Calculated properties

Crystal; Symmetry; Functional; Average Bader volume per Pd atom [Å^3]; Average Bader volume per Cu atom [Å^3]; Average Bader volume per Ga atom [Å^3]
PdCu6Ga; P-6m2; r2SCAN; 15.6; 11.6; 13.0